Calculations on the (10-10) surface of Ti2Ni3Cu3 (R32) (3.9 Å film) with MACE-MPA-0 (machine-learned potential) yield a surface formation energy of 1.73 J m-2.
Calculations on the (001) surface of CoCu8 (I4/mmm) (5.3 Å film) with HSE12s yield a net magnetization of 0.20 μB per atom.
Calculations on a neutral Te-site vacancy (V_Te) (next to 1 Cd, 1 Hg and 2 Zn) in CdHgZn2Te4 (Amm2) (32-atom supercell, elemental reference states) with DFT-PBEsol yield a defect formation enthalpy ΔHf of 1.91 eV.
Calculations on PtCu8 (I4/mmm) with MEAM (force field) (remark: without LO-TO splitting) yield a top zone-centre optical mode of 207 cm-1.
Calculations on the (001) surface of Zr8Bi (I4/mmm) (4.2 Å slab) with DFT (r2SCAN) (remark: doubtful) yield a density of states within about 0.2 eV of the Fermi energy of 0.887 states/eV per atom.
Calculations on a neutral Si-site vacancy (V_Si) in BaSi2 (P4332) (48-atom supercell, Ba-rich conditions) with MS1 (remark: doubtful: it includes the strain energy of another functional's geometry) yield a defect formation enthalpy ΔHf of 0.58 eV.
With DFT (r2SCAN), we obtain for a C dopant on a B site (C_B) (site 1 of 3) in NbVMo2B4 (Amm2) (1/12 substitution) a density of states within about 0.4 eV of the Fermi energy of 0.411 states/eV per atom.
Calculations on a N dopant on an O site (N_O) (next to 3 Al and 1 Mg) in Mg2GaAl3O8 (R3m) (1/32 substitution) with DFT (LDA) (remark: doubtful: it includes the strain energy of another functional's geometry) yield a substitutional energy of 6.11 eV.
With hybrid DFT (HSE06), we obtain for a slab model of the (110) surface of LaY3In2 (~9 Å slab cut parallel to {10-10} of the hexagonal parent structure, with Pb occupying the outermost In sites) a calculated energy gap of 0.00 eV.
With AM05, we obtain for Ca2Zn3Ga4Si (C222) a density of states within about 0.4 eV of the Fermi energy of 0.257 states/eV per atom.
Calculations on an Al dopant on a Ga site (Al_Ga) in Ti5IrGa2 (I4/mmm) (25% Al doping) with r2SCAN+SOC yield a density of states within about 0.4 eV of the Fermi energy of 0.768 states/eV per atom.
With SCAN, we obtain for a neutral Li-site vacancy (V_Li) in Na2LiTaS4 (P-42m) (32-atom supercell, elemental reference states) (remark: doubtful: it includes the strain energy of another functional's geometry) a defect formation enthalpy ΔHf of 4.07 eV.
Calculations on a nanosheet of TaMoSe3Te (Cm) (1-layer slab) with r2SCAN+rVV10 yield an IP of 5.39 eV.
Calculations on a nanosheet of WO2Cl2 with hybrid DFT (HSE06) yield an IP of 8.98 eV.
Calculations on KNaGe2As2 (P3m1) with DFT-PBEsol yield a formation energy per atom of -0.29 eV/atom.
Calculations on a slab model of the (110) surface of Fe4CoAl (~8 Å thick, outermost Al replaced by In) with DFT (r2SCAN) yield a net magnetization of 2.07 μB per atom.